Relaxed structures from a DFT study of Mg on Si's site next to Ti on Si's site in SiC (P63mc)

They can include metastable forms and reference structures, such as a clean host or a free molecule. Learned potentials proposed many of the starting structures, and made any amorphous part.

A periodic cell (C200MgSi198Ti, charge -2), relaxed in HSE06:
400
Lattice="15.3638 0 0 -7.6819 13.3055 0 0 0 20.1123" pbc="T T T"
Si 0 0.001 -0.001
Si 3.072 0 -0.001
Si 6.145 0.001 0
Si 9.218 0.001 -0.001
Si 12.289 0.002 -0.001
Si -1.538 2.662 0
Si 1.536 2.661 -0.002
Si 4.609 2.661 -0.001
Si 7.682 2.662 0.001
Si 10.754 2.662 0
Si -3.073 5.322 -0.001
Si -0.001 5.322 -0.002
Si 6.146 5.322 -0.001
Si 9.218 5.322 0
Si -4.61 7.982 0.001
Si -1.537 7.982 -0.002
Si 7.682 7.983 -0.001
Si -6.146 10.645 -0.001
Si -3.074 10.645 -0.001
C -0.001 0.001 1.882
C 3.072 0.001 1.881
C 6.146 0 1.883
C 9.218 0.001 1.883
C 12.288 0.001 1.882
C -1.539 2.663 1.883
C 1.536 2.663 1.881
C 4.609 2.662 1.883
C 7.682 2.662 1.885
C 10.754 2.662 1.885
C -3.073 5.322 1.884
C -0.001 5.323 1.882
C 3.073 5.324 1.88
C 6.146 5.322 1.883
C 9.218 5.322 1.885
C -4.61 7.983 1.885
C -1.536 7.982 1.881
C 1.536 7.983 1.882
C 4.608 7.983 1.881
C 7.681 7.982 1.883
C -6.147 10.645 1.882
C -3.073 10.644 1.883
C 0.001 10.644 1.88
C 3.071 10.645 1.882
C 6.143 10.644 1.88
Si -0.001 1.776 2.512
Si 3.072 1.774 2.515
Si 6.145 1.774 2.516
Si 9.217 1.774 2.517
Si 12.29 1.775 2.516
Si -1.536 4.436 2.515
Si 1.536 4.437 2.511
Si 4.608 4.436 2.512
Si 7.681 4.435 2.517
Si 10.754 4.436 2.517
Si -3.072 7.096 2.514
Si 0 7.096 2.513
Si 3.072 7.096 2.513
Si 6.144 7.096 2.513
Si 9.218 7.096 2.515
Si -4.611 9.758 2.514
Si -1.535 9.757 2.51
Si 1.536 9.757 2.513
Si 4.607 9.757 2.511
Si 7.68 9.758 2.511
Si -6.145 12.42 2.515
Si -3.075 12.42 2.515
Si 0 12.418 2.513
Si 3.072 12.419 2.514
Si 6.143 12.419 2.51
C -0.002 1.779 4.395
C 3.072 1.775 4.399
C 6.145 1.774 4.402
C 9.217 1.774 4.406
C 12.29 1.775 4.406
C -1.536 4.437 4.404
C 1.536 4.44 4.396
C 4.608 4.439 4.398
C 7.681 4.435 4.406
C 10.754 4.436 4.407
C -3.071 7.096 4.402
C 0.001 7.096 4.402
C 3.072 7.097 4.402
C 6.143 7.095 4.4
C 9.218 7.096 4.404
C -4.612 9.758 4.401
C -1.531 9.754 4.393
C 1.536 9.756 4.401
C 4.604 9.755 4.398
C 7.676 9.756 4.397
C -6.147 12.42 4.401
C -3.074 12.419 4.4
C 0.002 12.416 4.398
C 3.071 12.418 4.403
C 6.14 12.418 4.394
Si 3.071 0.003 5.044
Si 12.29 -0.001 5.029
Si 15.359 0.003 5.017
Si -1.535 2.662 5.031
Si 1.537 2.666 5.024
Si 4.606 2.664 5.026
Si 7.678 2.66 5.033
Si 10.754 2.661 5.032
Si -3.072 5.323 5.03
Si 0.002 5.323 5.028
Si 3.072 5.322 5.027
Si 6.143 5.322 5.029
Si 9.217 5.323 5.032
Si -4.607 7.985 5.026
Si -1.534 7.984 5.027
Si 1.537 7.983 5.027
Si 4.608 7.983 5.027
Si 7.678 7.983 5.024
Si -3.067 10.642 5.017
Si 0 10.643 5.026
Si 3.071 10.644 5.027
Si 6.139 10.644 5.02
Si 9.211 10.646 5.028
Si -1.536 13.302 5.026
Si 1.535 13.304 5.029
C 3.07 0.005 6.919
C 9.218 -0.001 6.911
C 12.286 0 6.911
C 15.349 0.008 6.878
C -1.537 2.665 6.913
C 1.535 2.674 6.891
C 4.608 2.671 6.894
C 7.679 2.66 6.916
C 10.753 2.662 6.915
C -3.071 5.323 6.912
C 0.001 5.325 6.909
C 3.073 5.325 6.91
C 6.144 5.323 6.91
C 9.218 5.324 6.915
C -4.602 7.982 6.905
C -1.532 7.981 6.908
C 1.538 7.983 6.911
C 4.608 7.983 6.91
C 7.676 7.98 6.902
C -3.057 10.634 6.882
C 0.002 10.641 6.909
C 3.069 10.643 6.909
C 6.131 10.642 6.897
C 9.2 10.642 6.906
C -1.528 13.298 6.895
Si 10.752 0.885 7.545
Si 13.825 0.889 7.549
Si 0.004 3.55 7.549
Si 3.072 3.542 7.54
Si 6.138 3.547 7.549
Si 9.214 3.548 7.546
Si 12.292 3.549 7.545
Si -1.533 6.21 7.544
Si 1.538 6.208 7.543
Si 4.608 6.208 7.543
Si 7.677 6.21 7.545
Si 10.757 6.211 7.546
Si -3.067 8.873 7.544
Si 0.002 8.87 7.543
Si 3.073 8.87 7.542
Si 6.145 8.873 7.538
Si 9.219 8.856 7.535
Si -4.595 11.517 7.526
Si -1.539 11.532 7.541
Si 1.534 11.531 7.543
Si 4.603 11.532 7.543
Si 7.656 11.555 7.521
Si 1.51 0.901 7.552
Si 4.628 0.898 7.557
Si 7.677 0.882 7.55
C -4.527 11.359 9.324
C 7.716 0.882 9.438
C 10.748 0.889 9.434
C 13.771 0.908 9.437
C 1.357 0.988 9.357
C 4.777 0.98 9.363
C 3.072 3.547 9.429
C 9.218 3.55 9.435
C -0.017 3.585 9.438
C 6.156 3.577 9.437
C 12.285 3.552 9.434
C -1.533 6.209 9.434
C 1.539 6.211 9.434
C 4.608 6.212 9.434
C 7.673 6.2 9.436
C 10.767 6.191 9.436
C 9.216 8.737 9.391
C -3.041 8.838 9.434
C 0.009 8.867 9.434
C 3.073 8.87 9.434
C 6.143 8.873 9.431
C -1.514 11.528 9.431
C 1.538 11.53 9.434
C 4.58 11.531 9.434
C 7.558 11.612 9.372
Mg 3.065 0.017 10.04
Si 6.149 0.018 10.039
Si 15.334 0.047 10.032
Si 4.626 2.649 10.039
Si 1.514 2.655 10.037
Si 7.677 2.659 10.05
Si -4.593 7.969 10.048
Si -3.052 10.622 10.047
Ti -6.146 10.655 10.007
Si 6.127 10.658 10.047
Si 9.224 0 10.055
Si 12.274 0.005 10.054
Si -1.541 2.671 10.052
Si 10.752 2.662 10.053
Si -3.067 5.318 10.055
Si -0.003 5.331 10.056
Si 3.073 5.311 10.051
Si 6.146 5.324 10.056
Si 9.218 5.323 10.052
Si -1.524 7.972 10.056
Si 1.54 7.981 10.054
Si 4.61 7.983 10.053
Si 7.677 7.968 10.054
Si 0.003 10.646 10.054
Si 3.063 10.643 10.055
C -0.003 0.003 11.942
C 12.287 -0.001 11.945
C -1.537 2.664 11.944
C 1.536 2.662 11.942
C 4.608 2.661 11.942
C 7.681 2.661 11.942
C 10.754 2.661 11.942
C -3.07 5.322 11.944
C 0.002 5.326 11.946
C 3.074 5.321 11.942
C 6.144 5.325 11.945
C 9.218 5.324 11.942
C -4.604 7.983 11.943
C -1.53 7.981 11.946
C 1.539 7.983 11.944
C 4.61 7.984 11.943
C 7.68 7.983 11.945
C -3.065 10.642 11.947
C 0.004 10.643 11.944
C 3.072 10.643 11.944
C 6.145 10.646 11.941
C -1.536 13.303 11.943
C 1.538 13.303 11.945
C -6.141 10.647 12.046
C 3.072 -0.001 12.134
Si 0.006 1.771 12.566
Si 3.073 1.755 12.585
Si 6.137 1.768 12.564
Si 9.215 1.773 12.566
Si 12.293 1.774 12.566
Si -1.533 4.434 12.569
Si 1.538 4.426 12.565
Si 4.609 4.425 12.565
Si 7.68 4.434 12.566
Si 10.755 4.436 12.566
Si -3.071 7.098 12.568
Si 0.003 7.095 12.572
Si 3.075 7.093 12.567
Si 6.147 7.096 12.571
Si 9.221 7.101 12.567
Si -4.601 9.765 12.581
Si -1.537 9.761 12.57
Si 1.536 9.757 12.57
Si 4.612 9.76 12.568
Si 7.686 9.761 12.58
Si -6.13 12.435 12.603
Si -3.089 12.428 12.586
Si -0.007 12.422 12.566
Si 3.072 12.418 12.571
Si 6.153 12.424 12.565
C 0 1.775 14.468
C 3.073 1.799 14.492
C 6.144 1.773 14.467
C 9.218 1.774 14.462
C 12.291 1.775 14.463
C -1.536 4.436 14.465
C 1.535 4.439 14.464
C 4.611 4.438 14.464
C 7.683 4.435 14.462
C 10.755 4.436 14.462
C -3.071 7.095 14.465
C 0.002 7.096 14.466
C 3.074 7.096 14.463
C 6.145 7.095 14.466
C 9.219 7.098 14.464
C -4.599 9.754 14.482
C -1.531 9.754 14.467
C 1.538 9.756 14.465
C 4.608 9.757 14.464
C 7.671 9.75 14.478
C -6.167 12.417 14.507
C -3.053 12.406 14.493
C 0.004 12.418 14.465
C 3.073 12.418 14.466
C 6.142 12.418 14.466
Si 3.073 0.003 15.067
Si 9.218 -0.001 15.08
Si 12.292 0 15.081
Si 15.36 0 15.095
Si -1.533 2.66 15.081
Si 1.538 2.665 15.089
Si 4.607 2.664 15.089
Si 7.678 2.659 15.08
Si 10.754 2.661 15.08
Si -3.072 5.322 15.081
Si 0.002 5.322 15.081
Si 3.073 5.321 15.079
Si 6.145 5.321 15.08
Si 9.218 5.323 15.08
Si -4.606 7.985 15.086
Si -1.534 7.984 15.082
Si 1.538 7.983 15.081
Si 4.609 7.983 15.081
Si 7.68 7.983 15.085
Si -3.065 10.644 15.095
Si 0.001 10.645 15.081
Si 3.073 10.644 15.081
Si 6.144 10.645 15.085
Si 9.215 10.645 15.085
Si -1.535 13.302 15.089
C 3.074 0.001 16.971
C 6.15 0.002 16.979
C 9.219 0.001 16.97
C 12.29 0.002 16.971
C 15.357 0.004 16.983
C -1.538 2.662 16.972
C 1.532 2.664 16.978
C 4.614 2.664 16.978
C 7.683 2.662 16.971
C 10.754 2.662 16.969
C -3.073 5.322 16.97
C -0.001 5.322 16.971
C 3.073 5.322 16.97
C 6.147 5.322 16.97
C 9.219 5.322 16.97
C -4.609 7.98 16.975
C -1.536 7.982 16.972
C 1.537 7.983 16.97
C 4.609 7.983 16.97
C 7.682 7.981 16.974
C -3.07 10.641 16.983
C 0.001 10.645 16.971
C 3.073 10.645 16.97
C 6.144 10.646 16.974
C 9.218 10.64 16.978
Si 1.538 0.886 17.597
Si 4.608 0.887 17.598
Si 7.682 0.889 17.6
Si 10.754 0.888 17.596
Si 13.825 0.889 17.602
Si -0.002 3.548 17.6
Si 3.073 3.547 17.598
Si 6.147 3.548 17.6
Si 9.218 3.548 17.596
Si 12.29 3.548 17.597
Si -1.537 6.209 17.597
Si 1.536 6.208 17.596
Si 4.61 6.208 17.596
Si 7.682 6.208 17.598
Si 10.754 6.208 17.599
Si -3.073 8.869 17.602
Si 0 8.871 17.596
Si 3.073 8.871 17.596
Si 6.146 8.871 17.597
Si 9.219 8.87 17.601
Si -4.609 11.533 17.597
Si -1.536 11.533 17.601
Si 1.536 11.533 17.596
Si 4.609 11.533 17.598
Si 7.683 11.532 17.599
C 1.536 0.888 19.491
C 4.61 0.888 19.492
C 7.683 0.889 19.492
C 10.754 0.889 19.489
C 13.825 0.889 19.494
C -0.002 3.549 19.492
C 3.073 3.549 19.491
C 6.147 3.549 19.492
C 9.218 3.549 19.49
C 12.289 3.549 19.49
C -1.537 6.209 19.489
C 1.536 6.209 19.489
C 4.61 6.209 19.488
C 7.682 6.208 19.49
C 10.754 6.208 19.491
C -3.073 8.868 19.493
C 0 8.87 19.489
C 3.073 8.871 19.489
C 6.145 8.87 19.489
C 9.218 8.869 19.493
C -4.609 11.532 19.491
C -1.535 11.532 19.493
C 1.536 11.533 19.489
C 4.608 11.533 19.49
C 7.681 11.531 19.492
Si 3.073 5.322 20.109
Si 1.536 7.983 20.11
Si 4.609 7.983 20.109
Si 0 10.645 20.11
Si 3.072 10.645 20.11
Si 6.145 10.645 20.109

A periodic cell (C200MgSi198Ti, net moment 2 μB), relaxed in DD-r2SCAN (15.1% exact exchange):
400
Lattice="15.3472 0 0 -7.6736 13.291 0 0 0 20.0951" pbc="T T T"
Si 3.069 0 -0.002
Si 6.138 -0.001 0
Si 9.207 -0.001 -0.001
Si 4.603 2.658 -0.001
Si 7.673 2.658 -0.001
Si -3.069 5.317 -0.002
Si 3.069 5.317 -0.002
Si 6.138 5.317 -0.002
Si -4.603 7.976 -0.001
Si -1.535 7.976 -0.002
Si 1.534 7.976 -0.001
Si 4.603 7.975 -0.002
Si 7.673 7.976 -0.002
Si -6.138 10.634 -0.002
Si -3.069 10.633 -0.001
Si -0.001 10.633 -0.001
Si 3.068 10.633 -0.002
C -0.001 0.001 1.88
C 3.069 0 1.882
C 6.138 0 1.883
C 9.207 0 1.882
C 12.277 0.002 1.88
C -1.536 2.659 1.881
C 1.532 2.658 1.879
C 4.603 2.659 1.883
C 7.673 2.658 1.882
C 10.743 2.658 1.88
C -3.07 5.317 1.881
C -0.003 5.317 1.879
C 3.068 5.317 1.882
C 6.138 5.318 1.882
C 9.209 5.317 1.881
C -4.603 7.977 1.882
C -1.536 7.976 1.882
C 1.533 7.976 1.882
C 4.603 7.976 1.882
C 7.673 7.976 1.882
C -6.138 10.635 1.881
C -3.07 10.634 1.883
C -0.001 10.634 1.883
C 3.068 10.634 1.881
C 6.138 10.635 1.879
Si -0.002 1.773 2.508
Si 3.066 1.772 2.506
Si 6.138 1.772 2.508
Si 9.209 1.772 2.507
Si 12.277 1.773 2.509
Si -1.536 4.43 2.508
Si 1.531 4.43 2.504
Si 4.604 4.432 2.508
Si 7.673 4.431 2.506
Si 10.744 4.43 2.506
Si -3.07 7.089 2.509
Si -0.002 7.089 2.508
Si 3.068 7.091 2.509
Si 6.137 7.09 2.508
Si 9.21 7.09 2.505
Si -4.605 9.748 2.51
Si -1.536 9.748 2.511
Si 1.533 9.748 2.51
Si 4.603 9.75 2.507
Si 7.673 9.751 2.505
Si -6.14 12.407 2.509
Si -3.071 12.406 2.511
Si -0.001 12.405 2.511
Si 3.069 12.407 2.508
Si 6.138 12.408 2.507
C -0.003 1.773 4.398
C 3.064 1.772 4.395
C 6.137 1.773 4.398
C 9.21 1.772 4.395
C 12.276 1.773 4.399
C -1.537 4.43 4.398
C 1.527 4.428 4.389
C 4.603 4.432 4.398
C 7.674 4.431 4.396
C 10.745 4.429 4.394
C -3.07 7.089 4.399
C -0.004 7.088 4.397
C 3.068 7.091 4.398
C 6.138 7.091 4.4
C 9.211 7.089 4.392
C -4.605 9.748 4.401
C -1.536 9.748 4.401
C 1.533 9.748 4.399
C 4.603 9.753 4.394
C 7.673 9.754 4.392
C -6.141 12.408 4.399
C -3.071 12.407 4.401
C -0.001 12.406 4.401
C 3.068 12.409 4.396
C 6.137 12.411 4.395
Si -0.002 0.003 5.019
Si 3.066 0.002 5.019
Si 6.137 0.001 5.02
Si 9.208 0.001 5.019
Si 12.276 0.002 5.019
Si 1.529 2.659 5.017
Si 4.597 2.658 5.009
Si 7.677 2.657 5.008
Si 10.743 2.658 5.018
Si 13.81 2.659 5.02
Si -3.069 5.316 5.018
Si -0.004 5.316 5.018
Si 3.058 5.314 5.006
Si 6.14 5.318 5.016
Si 9.213 5.315 5.006
Si -4.603 7.976 5.018
Si -1.536 7.975 5.02
Si 1.53 7.974 5.016
Si 4.603 7.984 5.018
Si 7.678 7.982 5.001
Si -6.14 10.637 5.018
Si -3.07 10.634 5.022
Si -0.001 10.633 5.022
Si 3.068 10.638 5.015
Si 6.138 10.641 5.012
C -0.002 0.005 6.903
C 3.065 0.002 6.903
C 6.137 0.003 6.907
C 9.207 0.003 6.903
C 12.276 0.003 6.904
C 1.528 2.658 6.902
C 4.59 2.655 6.889
C 7.681 2.654 6.89
C 10.742 2.659 6.905
C 13.808 2.658 6.904
C -3.07 5.315 6.903
C -0.008 5.315 6.901
C 3.048 5.309 6.875
C 6.139 5.319 6.921
C 9.219 5.312 6.888
C -4.602 7.975 6.904
C -1.538 7.974 6.904
C 1.525 7.971 6.896
C 4.606 7.993 6.904
C 7.685 7.987 6.875
C -6.139 10.639 6.903
C -3.071 10.635 6.906
C -0.002 10.634 6.907
C 3.066 10.643 6.894
C 6.14 10.647 6.892
Si 1.53 0.889 7.533
Si 4.599 0.885 7.53
Si 7.674 0.885 7.531
Si 10.742 0.886 7.534
Si 13.81 0.888 7.534
Si -0.006 3.545 7.533
Si 3.059 3.547 7.528
Si 6.134 3.522 7.492
Si 9.209 3.544 7.528
Si 12.277 3.544 7.534
Si -1.538 6.202 7.533
Si 1.525 6.2 7.531
Si 4.565 6.205 7.512
Si 7.697 6.222 7.488
Si 10.748 6.204 7.529
Si -3.068 8.862 7.534
Si -0.005 8.86 7.536
Si 3.045 8.875 7.521
Si 6.163 8.878 7.511
Si 9.216 8.869 7.529
Si -4.605 11.523 7.533
Si -1.536 11.52 7.535
Si 1.533 11.523 7.534
Si 4.602 11.521 7.529
Si 7.674 11.527 7.533
C 6.138 3.292 9.343
C 4.435 6.192 9.312
C 7.906 6.332 9.339
C 1.53 0.887 9.424
C 4.593 0.867 9.422
C 7.678 0.873 9.424
C 10.743 0.887 9.426
C 13.809 0.887 9.425
C -0.011 3.541 9.425
C 3.047 3.53 9.422
C 9.212 3.542 9.425
C 12.276 3.542 9.426
C -1.545 6.203 9.424
C 1.492 6.197 9.422
C 10.766 6.206 9.423
C -3.067 8.865 9.424
C -0.027 8.862 9.425
C 2.946 8.933 9.379
C 6.259 8.93 9.368
C 9.252 8.887 9.422
C -4.6 11.524 9.423
C -1.537 11.521 9.425
C 1.522 11.538 9.425
C 4.602 11.521 9.422
C 7.683 11.543 9.425
Si -0.001 0.01 10.049
Si 12.278 0 10.047
Si 1.52 2.653 10.049
Si 13.809 2.655 10.049
Si -0.019 5.312 10.049
Si 3.032 5.31 10.042
Mg 6.14 5.321 10.028
Si -1.544 7.975 10.049
Si 1.505 7.973 10.041
Ti 4.598 7.983 9.993
Si -3.069 10.635 10.047
Si -0.004 10.634 10.046
Si -6.134 10.653 10.05
Si 3.053 10.652 10.047
Si 6.152 10.655 10.044
Si -1.537 13.288 10.049
Si 9.213 0.001 10.053
Si 4.56 2.634 10.063
Si 7.706 2.633 10.072
Si 10.75 2.653 10.051
Si -3.06 5.309 10.053
Si 9.253 5.299 10.073
Si -4.589 7.98 10.051
Si 7.713 8.031 10.059
Si -4.617 13.288 10.051
C -0.001 0.002 11.934
C 3.067 0.001 11.933
C 6.139 0.001 11.932
C 9.21 0 11.935
C 12.277 -0.001 11.932
C 1.53 2.656 11.934
C 4.601 2.657 11.939
C 7.68 2.655 11.945
C 10.745 2.656 11.935
C 13.811 2.657 11.933
C -3.067 5.314 11.935
C -0.004 5.314 11.934
C 3.068 5.311 11.933
C 9.216 5.312 11.945
C -4.601 7.974 11.934
C -1.537 7.973 11.933
C 1.532 7.971 11.93
C 7.68 7.978 11.938
C -6.138 10.636 11.933
C -3.07 10.634 11.931
C 0 10.632 11.931
C 3.069 10.634 11.933
C 6.14 10.634 11.931
C 4.607 7.968 12.021
C 6.161 5.305 12.104
Si -0.002 1.772 12.564
Si 3.065 1.773 12.567
Si 6.139 1.772 12.565
Si 9.213 1.768 12.571
Si 12.279 1.769 12.563
Si -1.533 4.428 12.565
Si 1.535 4.429 12.563
Si 4.612 4.435 12.577
Si 7.677 4.428 12.597
Si 10.749 4.427 12.571
Si -3.068 7.087 12.564
Si -0.001 7.087 12.561
Si 3.067 7.081 12.571
Si 6.147 7.077 12.59
Si 9.213 7.089 12.567
Si -4.604 9.748 12.561
Si -1.535 9.746 12.56
Si 1.535 9.743 12.559
Si 4.604 9.745 12.571
Si 7.674 9.75 12.566
Si -6.141 12.407 12.564
Si -3.071 12.405 12.561
Si 0 12.404 12.561
Si 3.07 12.403 12.564
Si 6.139 12.405 12.562
C -1.535 9.746 14.45
C -0.001 1.772 14.453
C 3.068 1.77 14.454
C 6.14 1.774 14.455
C 9.212 1.768 14.457
C 12.279 1.771 14.453
C -1.534 4.429 14.454
C 1.532 4.428 14.454
C 4.593 4.424 14.473
C 7.695 4.418 14.485
C 10.749 4.428 14.458
C -3.069 7.087 14.453
C -0.002 7.088 14.452
C 3.062 7.083 14.465
C 6.148 7.097 14.485
C 9.21 7.086 14.457
C -4.604 9.747 14.451
C 1.535 9.745 14.451
C 7.675 9.749 14.455
C 4.604 9.756 14.462
C -6.139 12.405 14.453
C -3.07 12.405 14.45
C 0 12.404 14.451
C 3.069 12.405 14.453
C 6.139 12.406 14.452
Si 0 0 15.073
Si 3.069 0 15.073
Si 6.139 0 15.072
Si 12.278 -0.001 15.073
Si -1.535 2.657 15.074
Si 1.534 2.658 15.074
Si 4.602 2.657 15.08
Si 7.679 2.653 15.085
Si 10.745 2.656 15.076
Si -3.067 5.316 15.075
Si 0 5.316 15.073
Si 3.065 5.313 15.083
Si 6.144 5.313 15.073
Si 9.215 5.313 15.086
Si -4.603 7.974 15.074
Si -1.534 7.974 15.072
Si 1.533 7.972 15.075
Si 4.604 7.976 15.074
Si 7.677 7.977 15.084
Si -6.139 10.633 15.073
Si -3.069 10.633 15.071
Si 0.001 10.631 15.071
Si 3.069 10.633 15.075
Si 6.139 10.635 15.076
Si 1.536 13.288 15.074
C 0 0 16.956
C 3.07 -0.001 16.956
C 6.139 -0.001 16.957
C 12.278 -0.001 16.956
C -1.535 2.658 16.956
C 1.535 2.658 16.957
C 4.604 2.655 16.962
C 7.674 2.653 16.966
C 10.744 2.657 16.959
C -3.068 5.317 16.958
C 0 5.317 16.957
C 3.067 5.316 16.965
C 6.14 5.314 16.962
C 9.213 5.318 16.966
C -4.603 7.976 16.958
C -1.535 7.975 16.956
C 1.533 7.975 16.959
C 4.602 7.976 16.961
C 7.678 7.977 16.965
C -6.138 10.633 16.957
C -3.069 10.633 16.955
C -0.001 10.633 16.955
C 3.068 10.633 16.959
C 6.14 10.633 16.959
C 1.534 13.289 16.958
Si 1.535 0.886 17.583
Si 4.604 0.885 17.586
Si 7.673 0.883 17.588
Si 10.743 0.885 17.584
Si 13.812 0.886 17.584
Si 0 3.545 17.584
Si 3.069 3.544 17.587
Si 6.139 3.544 17.587
Si 9.209 3.544 17.587
Si 12.278 3.544 17.585
Si -1.534 6.203 17.584
Si 1.534 6.203 17.587
Si 4.605 6.202 17.585
Si 7.674 6.202 17.587
Si 10.745 6.204 17.588
Si -3.069 8.861 17.584
Si -0.001 8.861 17.585
Si 3.068 8.86 17.586
Si 6.138 8.86 17.586
Si 9.211 8.862 17.588
Si -4.604 11.519 17.584
Si -1.535 11.518 17.583
Si 1.534 11.518 17.585
Si 4.604 11.518 17.584
Si 7.674 11.519 17.585
C 1.535 0.886 19.472
C 4.604 0.885 19.475
C 7.673 0.884 19.476
C 10.742 0.886 19.473
C 13.812 0.886 19.473
C -0.001 3.545 19.473
C 3.069 3.544 19.476
C 6.138 3.544 19.477
C 9.208 3.544 19.476
C 12.278 3.545 19.474
C -1.535 6.204 19.473
C 1.533 6.203 19.476
C 4.604 6.203 19.475
C 7.674 6.203 19.476
C 10.744 6.204 19.476
C -3.069 8.862 19.473
C -0.001 8.862 19.474
C 3.068 8.861 19.475
C 6.139 8.861 19.475
C 9.21 8.862 19.476
C -4.604 11.519 19.473
C -1.535 11.519 19.473
C 1.533 11.519 19.474
C 4.603 11.519 19.473
C 7.674 11.52 19.474
Si 0 0.001 20.092
Si 12.277 0 20.092
Si -1.535 2.658 20.092
Si 1.534 2.658 20.092
Si 10.743 2.658 20.093
Si -0.001 5.317 20.092
Si 9.209 5.317 20.093
Si 6.138 10.634 20.092
